formula  system  functional  remark  log₁₀ of the uptake-rate ratio of Ru(0001) to hydroxylated Si₃N₄ at 250 °C  log₁₀ of the uptake-rate ratio of Ru(0001) to hydroxylated Si₃N₄ at 350 °C
clean Ru(0001) versus OH/NH-terminated β-Si₃N₄(0001) (6.0 and 6.0 nm⁻², respectively)  initial uptake of bis(ethylcyclopentadienyl)ruthenium after the inhibitor (dimethylamino)trimethylsilane (100 Pa; a layer with a one-molecule gap in each cell wherever it stays), precursor supplied at 10 Pa  transition-state theory on optB88-vdW//r²SCAN+rVV10 (no better than guessing on published processes)  r2SCAN+rVV10 missed its lab check on sticking probabilities; first steps on ideal surfaces, not a film's selectivity; the slab has a lower form; this approach missed its lab check on selectivity; uptake on Ru(0001) may be too high; uptake on hydroxylated Si3N4 is rough  11.9  9.8